compound & symmetry & system & functional & remark & result \\
\hline
SiO2/GaN stack with interfaces on the polar GaN faces & - & Si atom (bonded to 4 O at 1.58 to 1.78 Å; 2.7 Å from the defect's centre; 2.5 Å into the amorphous SiO2 from the interface at the Ga face (0001) of GaN) at a Ga dangling bond (backed by three N) with added H (charge +2; 1.1 Å into the amorphous SiO2 from the interface at the Ga face (0001) of GaN) in a stack & HSE06 ΔSCF & atoms' shifts narrowly missed their lab check; one small model of the interface; the passivant doesn't stay bonded at the defect; a bond of the stack has broken; the defect has rebonded away from its first site; the frozen core made Si's shifts 12% too large in test molecules & XPS binding-energy shift of Si 2p from the same atom's defect-free value 1.96 eV \\
gas-phase dissociative electron attachment e⁻ + SiMe2(OEt)2 → SiMe2(OEt) + OEt⁻ & - & - & B2GP-PLYP-D3(BJ)//ωB97X-D3(BJ) & not checked against measurements & 0 K thermochemical threshold energy 3.55 eV \\
gas-phase dissociative electron attachment e⁻ + TiF3(NMe2) → TiF3⁻ + NMe2 & - & - & B2GP-PLYP-D3(BJ)//ωB97X-D3(BJ) & not checked against measurements & 0 K thermochemical threshold energy 2.38 eV \\
wz-Al0.75Sc0.25N:Ca,Ti with 8.33% Ca and 8.33% Ti as percentages of all cation sites & - & fully relaxed Al28Sc12Ti4Ca4N48 supercell, one special quasi-random structure & r2SCAN+rVV10 & - & longitudinal acoustic velocity along c (open circuit) 8.57 km/s \\
zinc-blende aluminum phosphide & - & chlorine-on-phosphorus substitution (Cl_P), 1E20 defects/cc, defect charge +2, free-carrier scattering off & PBEsol (partly with r2SCAN force constants) + T-matrix and Boltzmann transport & the same calculation in r2SCAN missed its lab check on dopants that give free carriers; the defect's scattering is probably a little low & ⟨τph-def⁻¹⟩ at 1 THz 0.34 ns⁻¹; ⟨τph-def⁻¹⟩ at 1.5 THz 2.2 ns⁻¹; ⟨τph-def⁻¹⟩ at 2 THz 12 ns⁻¹; ⟨τph-def⁻¹⟩ at 3 THz 94 ns⁻¹; ⟨τph-def⁻¹⟩ at 4 THz 35 ns⁻¹; ⟨τph-def⁻¹⟩ at 6 THz 50 ns⁻¹ \\
dissociative electron attachment to gas-phase MoOS2 yielding MoS2⁻ + O & - & - & r2SCAN-D4//ωB97X-D3(BJ) & not checked against measurements & 0 K thermochemical threshold energy 3.49 eV \\
α-quartz silica & P3221, No. 154 & sodium interstitial (Na_i), charge 0, spin 1/2, about C1 symmetry, nucleus: O with 2 Si at 1.60 to 1.76 Å and 1 Na at 2.42 Å, 1.76 Å from the atom with the most spin & DFT-HSE06 & this charge is never the stable one & ¹⁷O A-tensor eigenvalue of smallest magnitude -107 MHz; ¹⁷O A-tensor eigenvalue of intermediate magnitude -109 MHz; largest-magnitude principal value of the ¹⁷O hyperfine tensor -164 MHz; core contribution to the ¹⁷O Fermi contact term 12.9 MHz \\
CoSi2 (cobalt disilicide) & Fm-3m, No. 225 & free-standing 1.23 nm thick (111) film, 12-atomic-layer slab, Si-terminated on both sides, unrelaxed spacing of 0.77 Å to the subsurface Co layer, ordered O adlayer of 8.2 atoms/nm² on the top surface & DFT-r2SCAN & - & relaxed d_1,2 (top layer = 1) 0.757 angstrom; relaxed d_2,3 (top layer = 1) 0.819 angstrom; relaxed d_3,4 (top layer = 1) 1.473 angstrom \\
beta-gallium oxide & C2/m, No. 12 & carbon-on-oxygen substitution (C_O), oxygen site having 3 gallium neighbours, mean distance 1.87 Å, excess of spin-up over spin-down worth 0 μB at charge 0 and 1 μB at charge -1 & DD-r2SCAN & the host also self-traps holes; such values missed their lab check & vertical emission energy for radiative capture of a hole by the defect in charge state -1 2.55 eV \\
the reaction CH2CCH* → CH2CC* + H* on Mo(111) & - & - & r2SCAN+rVV10//rev-vdW-DF2 & the same calculation in rev-vdW-DF2 missed its lab check & activation barrier relative to the adsorbed reactant 0.53 eV \\
Y2Ir3Si5 & Ibam & r2SCAN structure, axes c < a < b & DFT-PBEsol & - & Sharvin conductance per unit area through the (001) plane 0.300 ×10¹⁵ S/m²; Sharvin conductance per unit area through the (100) plane 0.220 ×10¹⁵ S/m²; Sharvin conductance per unit area through the (010) plane 0.237 ×10¹⁵ S/m²; Sharvin conductance per unit area through the (110) plane 0.240 ×10¹⁵ S/m²; Sharvin conductance per unit area through the (101) plane 0.285 ×10¹⁵ S/m²; Sharvin conductance per unit area through the (011) plane 0.290 ×10¹⁵ S/m² \\
the first transition state in the aqueous cleavage of the Si-N bond of Si(NH2)3-NHSiH3 (a cluster model of silicon nitride) by HF & - & 3 further explicit waters, etchant at 1 mol/L, associative path; at this point: Si-F forms & B3LYP-D4/C-PCM & - & Si–N(leaving group) distance 1.706 angstrom; abs(ν_imag) 118 cm⁻¹; Si-F distance (forming bond) 2.348 angstrom; entering group–reaction centre–leaving group angle 78 degrees \\
wurtzite ZnO with Mg on 25% of the cation sites, with the dopants filling whole columns along c & - & stress-free, Zn36Mg12O48 cell & DFT-HSE06 & the same calculation in r2SCAN+rVV10 missed its lab check & optical dielectric constant normal to the c-axis 3.42; electronic contribution-only relative permittivity ε∞,33, 3 ∥ c 3.48 \\
W atom at the [1-210]-axis symmetric tilt grain boundary on the (20-21) plane of hcp Ru & - & Ru-site substitution, d = 3.5 Å from the GB plane, GB area per solute 0.72 nm² & DFT-r2SCAN & this method missed its lab check & solute binding energy relative to a substitutional site in bulk Ru, negative if bound -0.04 eV \\
gas-phase electron-impact dissociative ionization CHClI + e⁻ → I⁺ + CHCl + 2e⁻ & - & - & CCSD(T)//ωB97X-D3(BJ) & not checked against measurements; a ground state's spin is unsure; spin-contaminated & 0 K thermochemical threshold energy 12.57 eV \\
bare W(110) versus amorphous Si3N4 with surface densities of 4.3 nm⁻² NH2 and 4.3 nm⁻² NH & - & initial uptake of MoCl5 after the inhibitor trichloro(propyl)silane (100 Pa; a layer with a one-molecule gap in each cell wherever it stays), precursor partial pressure 10 Pa & transition-state theory on r2SCAN+rVV10 (no better than guessing on published processes) & this method missed its lab check on sticking probabilities; first steps on ideal surfaces, not a film's selectivity; one patch of a glass that a learned potential made; the slab has a lower form; this approach missed its lab check on selectivity; uptake on Si3N4 is rough; uptake on W(110) is rough & log10(R_W(110)/R_Si3N4) for uptake at 250 °C 10.7 \\
strontium nickel germanide (SrNi3Ge2) & P63/mmc, No. 194 & - & DFT-r2SCAN & not checked against measurements & square of the intraband plasma energy along the a axis 34.5 eV²; ħ²ω_p² (Drude, E ∥ c) 1.37 eV² \\
amorphous In-Ga-O with In:Ga = 1:1 & - & O atom (bonded to 2 In and 1 Ga; 3.44 Å from the defect) at interstitial H (charge +1; as a hydroxyl; nearest metals In at 2.7 Å, In at 2.7 Å, Ga at 2.8 Å, In at 2.8 Å and In at 2.9 Å) & DFT-r2SCAN & not checked against measurements; a learned potential made the glass; includes a lasting rearrangement of the glass; without the cell's charged background, about 0.2 eV higher per unit of positive charge; with the core hole its sign may differ & initial-state O 1s core-level binding energy shift relative to the O average in the defect-free film -0.56 eV; initial-state O 1s core-level binding energy shift relative to the same atom in the defect-free structure 0.07 eV \\
gas-phase reaction SiMe3Cl + H2O → SiMe2Cl(OH) + CH4 & - & - & PBE0-D3(BJ) & not checked against measurements; the barrier from the reactants' complex may be much higher & one-step enthalpic barrier at 298 K, measured from the isolated reactants 173.5 kJ mol⁻¹; S(TS) − ΣS(separated reactants) at 298 K and 1 bar, one step -145 J/(mol K) \\
Ir(111) (clean surface) & - & Cl atom (bonded to B, and to Ir of the surface; one of 2 alike) of intact adsorbed BCl3, θ = 0.98 nm⁻² & r2SCAN ΔSCF on r2SCAN+rVV10 geometries & its lab check passed, but had no case like this; at best metastable, as a reacted form is lower & EB(Cl 2p3/2) (EF = 0, calibrated to one experimental line) 198.65 eV \\
otherwise H-covered 4H-SiC(000-1) with bilayer steps & - & reaction CH3* + H* → CH2* + H2(g) (elimination from an adsorbed fragment; the group's H leaves with the other site's H, and its C atom bonds to that site) at an atom of a step's edge and the lower terrace's nearest (Si-CH3 and C-H), 2.62 nm² cell & transition-state theory on RPBE//r2SCAN+rVV10 & not checked against measurements & log10 of the rate coefficient for crossing the barrier, in s⁻¹, at 1100 °C -0.6; log10 of the rate coefficient for crossing the barrier, in s⁻¹, at 1350 °C 1.9; log10 of the rate coefficient for crossing the barrier, in s⁻¹, at 1600 °C 3.7 \\
tetragonal strontium titanate & I4/mcm, No. 140 & complex formed by a missing titanium atom and the hydrogen interstitial (v_Ti–H_i), charge -3, atom: Ti with 6 O at 1.78 to 2.06 Å, 3.9 Å from the defect & DFT-r2SCAN & - & ground-state Bader charge of Ti 2.24 e; change in Ti Bader charge relative to the perfect crystal -0.05 e \\
amorphous oxide with a metal composition of In:Ga:Zn = 2:1:2 & - & Ga atom (neighbours O at 1.88, 1.88 and 1.90 Å; H at 1.57 Å; nearest metal In at 2.98 Å; 1.57 Å from the defect) at an O vacancy holding one H (charge +1; as H on metal; the missing O was bonded to 3 In and 1 Ga; nearest metals Ga at 1.8 Å, In at 2.4 Å, In at 2.5 Å, In at 2.5 Å and Ga at 3.6 Å) & LAK ΔSCF on r2SCAN geometries & not checked against measurements; a learned potential made the glass; without the cell's charged background, about 0.2 eV higher per unit of positive charge & Ga 2p XPS binding energy shift vs. the mean over Ga atoms in the defect-free film 0.36 eV \\
RbTe6 & C2/c & r2SCAN structure, axes b < a < c & HSE06 + Boltzmann transport with a constant mean free path & not checked against measurements; without dispersion, so weakly bound layers or chains may lie too far apart & transverse orbital magnetoresistance ratio averaged over three axes for field times mean free path of 100 T nm 2.2 %; transverse orbital magnetoresistance ratio averaged over three axes for field times mean free path of 1000 T nm 110 %; longitudinal orbital MR ratio [ρ(B) − ρ(0)]/ρ(0) at Bℓ = 100 T nm, three-axis mean 1.3 %; longitudinal orbital MR ratio [ρ(B) − ρ(0)]/ρ(0) at Bℓ = 1000 T nm, three-axis mean 47 % \\
Y-Rh-Sn compound YRhSn & P-62m, No. 189 & r2SCAN-relaxed structure & r2SCAN+SOC + Boltzmann transport with a constant relaxation time & the same calculation in r2SCAN missed its lab check on Hall coefficients for a constant mean free path; a component's sign depends on the scattering that is assumed; so anisotropic that a polycrystal's value can lie far from the mean & ordinary Hall effect (OHE) coefficient in a weak a-axis magnetic field at 295 K (negative for electrons) 1.90 ×10⁻¹⁰ m³/C; normal Hall coefficient at 295 K in a weak magnetic field parallel to c (negative for n-type conduction) 13.6 ×10⁻¹⁰ m³/C; orientationally averaged weak-field ordinary Hall coefficient at 295 K 5.79 ×10⁻¹⁰ m³/C \\
GaAs (gallium arsenide) & - & phosphorus-on-gallium substitution (P_Ga), q = +2 & DFT-r2SCAN & - & P self-force constant (same in all directions) 10.9 eV/Å² \\
hexagonal lanthanum oxide & - & fluorine-on-oxygen substitution (F_O), charge +1, on the O site with 6 La at 2.73 Å, atom: O with 4 La at 2.31 to 2.46 Å, 5.1 Å from the defect & HSE06 ΔSCF on r2SCAN geometries & such values missed their lab check & O 1s core-level shift relative to the same site in the perfect crystal 0.21 eV; O 1s BE shift referenced to the mean over O sites in the pristine host 0.34 eV \\
an isolated pair of neutral Hf and Pt atoms & - & lowest electronic state found, head-on collision, by centre-of-mass energy & scalar-relativistic r2SCAN & not checked against measurements; lacks spin-orbit coupling, which matters here & distance of closest approach at 1 eV 1.746 angstrom; distance of closest approach at 3 eV 1.702 angstrom; distance of closest approach at 10 eV 1.596 angstrom; distance of closest approach at 30 eV 1.434 angstrom; distance of closest approach at 100 eV 1.206 angstrom \\
dissociative electron capture by CF3CH=CHCF3 in the gas phase to give CF3CHCCF3⁻ and atomic hydrogen & - & parent molecule: (E)-1,1,1,4,4,4-hexafluoro-2-butene & ωB97M-V//ωB97X-D3(BJ) & not checked against measurements & 0 K thermochemical threshold energy 2.08 eV \\
the aqueous equilibrium [In(OH)(H2O)5]²⁺ ⇌ [In(OH)2(H2O)4]⁺ + H⁺ & - & - & LC-ωPBE-D3(BJ)/SMD//B3LYP-D4 with no outer waters and a literature proton hydration energy & the same calculation in ωB97M-V/SMD missed its lab check; the method's mean absolute error on like measurements is 4.1 log units & pKa value at 25 °C 3.5 \\
the gas-phase reaction Zr(NMe2)3(OPh) → Zr(NMe2)3 + OPh & - & - & a collision-limit estimate on ωB97M(2)//PBE0-D3(BJ) & not checked against measurements & log10 of an upper bound on the high-pressure rate constant in s⁻¹ at 200 °C -28.8; log10 of an upper bound on the high-pressure rate constant in s⁻¹ at 300 °C -20.4; log10 of an upper bound on the high-pressure rate constant in s⁻¹ at 400 °C -14.5 \\
gaseous Si(NEt2)2 & - & name: bis(diethylamido)silicon & ωB97M-V//ωB97X-D3(BJ) & not checked against measurements & IE_v 7.53 eV; adiabatic ionization potential 7.19 eV \\